compound  theory  sheet resistance [Ω/sq]  surface active concentration C_act [10¹⁹ cm⁻³]
20 nm P-doped Si layer (1×10²¹ cm⁻³) on a substrate doped with B (1×10¹⁸ cm⁻³) after annealing at 1250 °C for 0.1 s  Ours   (PBEsol)  113  42.6